DFT results

crystal	system	functional	result
the third intermediate in the aqueous cleavage of the Si-N bond of Si(NH2)F2-N(SiH3)2 (a cluster model of silicon nitride) by water	3 further explicit waters, in pure water, associative path; at this point: adduct	B3LYP-D4/C-PCM	Si-N distance (bond to the leaving group) 1.805 Å
third intermediate in the aqueous cleavage of the Si-N bond of SiF3-NHSiH3 (a cluster model of silicon nitride) by water	3 further explicit waters, in pure water, associative path; at this point: adduct	B3LYP-D4/C-PCM	Si-N distance (bond to the leaving group) 1.977 Å; Si-O distance (new bond) 1.636 Å; angle between the new bond and the bond to the leaving group 87 degrees
the third intermediate in the aqueous cleavage of the Si-N bond of SiF3-N(SiH3)2 (a cluster model of silicon nitride) by water (helped by H2PO4⁻)	3 further explicit waters, etchant at 1 mol/L, associative path; at this point: adduct	B3LYP-D4/C-PCM	Si-N distance (bond to the leaving group) 1.756 Å; Si-O distance (new bond) 1.665 Å; angle between the new bond and the bond to the leaving group 123 degrees
the first transition state in the aqueous cleavage of the Si-N bond of SiF3-NHSiH3 (a cluster model of silicon nitride) by H2SO4	3 further explicit waters, etchant at 1 mol/L, its parts already together, associative path; at this point: Si-O forms	B3LYP-D4/C-PCM	Si-N distance (bond to the leaving group) 1.703 Å; magnitude of the imaginary frequency 128 cm-1; Si-O distance (forming bond) 2.271 Å; angle between the forming bond and the bond to the leaving group 80 degrees
sixth transition state in the aqueous cleavage of the Si-N bond of Si(NH2)2F-NHSiH3 (a cluster model of silicon nitride) by water (helped by H2SO4)	3 further explicit waters, etchant at 1 mol/L, its parts already together, associative path; at this point: Si-O breaks	B3LYP-D4/C-PCM	Si-N distance (bond to the leaving group) 1.852 Å; magnitude of the imaginary frequency 116 cm-1
TS2 (Si–N hydrolysis by H2O, SiCN model cluster Si(CH3)(NH2)2-NHSiH3, aqueous phase)	3 further explicit waters, in pure water, associative path; at this point: H transfer	B3LYP-D4/C-PCM	Si-N distance (bond to the leaving group) 1.946 Å; magnitude of the imaginary frequency 688 cm-1
the gas-phase ligand exchange SiH3N(CH3)2 + AlI3 → SiH3I + Al(N(CH3)2)I2	-	ωB97X-D3(BJ)	Si-N distance (reacting bond in the first reactant) 1.72 Å; Si-N Mayer bond order (reacting bond in the first reactant) 1.11; Hirshfeld charge on the Si in the first reactant 0.34 e; Al-I distance (reacting bond in the second reactant) 2.43 Å; Al-I Mayer bond order (reacting bond in the second reactant) 1.29; Hirshfeld charge on the Al in the second reactant 0.35 e
transition state 2 of the SiF3-NH2 + HF2⁻ reaction in water (Si-N cleavage, silicon nitride cluster model)	3 further explicit waters, etchant at 1 mol/L, associative path; at this point: 2 H transfers	B3LYP-D4/C-PCM	Si-N distance (bond to the leaving group) 1.770 Å; magnitude of the imaginary frequency 778 cm-1
intermediate in the aqueous cleavage of the Si-N bond of Si(OH)3-NHSi(CH3)3 (a cluster model of SiCN) by water	3 further explicit waters, in pure water, associative path; at this point: adduct	B3LYP-D4/C-PCM	Si-N distance (bond to the leaving group) 1.981 Å
second intermediate in the aqueous cleavage of the Si-N bond of SiF3-NHSiH3 (a cluster model of silicon nitride) by HF with H3PO4	3 further explicit waters, etchant at 1 mol/L, its parts already together, associative path; at this point: adduct	B3LYP-D4/C-PCM	Si-N distance (bond to the leaving group) 1.919 Å
the third transition state in the aqueous cleavage of the Si-N bond of Si(NHSiH3)2F-NHSiH3 (a cluster model of silicon nitride) by HF2⁻	3 further explicit waters, etchant at 1 mol/L, associative path; at this point: Si-N breaks	B3LYP-D4/C-PCM	Si-N distance (bond to the leaving group) 2.681 Å; magnitude of the imaginary frequency 61 cm-1
second saddle point along the reaction path for Si–N bond rupture by HF in water-solvated Si(CH3)3-NHSiH3 (cluster model for SiCN)	3 further explicit waters, etchant at 1 mol/L, associative path; at this point: Si-N breaks	B3LYP-D4/C-PCM	Si-N distance (bond to the leaving group) 2.411 Å; magnitude of the imaginary frequency 48 cm-1
fifth transition state in the aqueous cleavage of the Si-N bond of Si(NH2)3-NHSiH3 (a cluster model of silicon nitride) by acetic acid	3 further explicit waters, etchant at 1 mol/L, associative path; at this point: H transfer	B3LYP-D4/C-PCM	Si-N distance (bond to the leaving group) 2.015 Å; magnitude of the imaginary frequency 1001 cm-1
fourth intermediate in the aqueous cleavage of the Si-N bond of Si(NH2)2F-NHSiH3 (a cluster model of silicon nitride) by HF with H3PO4	3 further explicit waters, etchant at 1 mol/L, its parts already together, associative path; at this point: adduct	B3LYP-D4/C-PCM	Si-N distance (bond to the leaving group) 1.930 Å; Si-O distance (new bond) 1.747 Å; angle between the new bond and the bond to the leaving group 88 degrees
the first intermediate in the aqueous cleavage of the Si-N bond of SiF3-NHSiH3 (a cluster model of silicon nitride) by HF2⁻ with NH4⁺	3 further explicit waters, etchant at 1 mol/L, its parts already together, associative path; at this point: adduct	B3LYP-D4/C-PCM	Si-N distance (bond to the leaving group) 1.728 Å
SiH(CH3)3 + N2H4 → Si(CH3)3(NHNH2) + H2 (gas-phase protonolysis)	-	ωB97X-D3(BJ)	Si-N distance (new bond in the first product) 1.74 Å; Si-N Mayer bond order (new bond in the first product) 1.11; Hirshfeld charge on the Si in the first product 0.41 e; H-H distance (new bond in the second product) 0.76 Å; H-H Mayer bond order (new bond in the second product) 1.00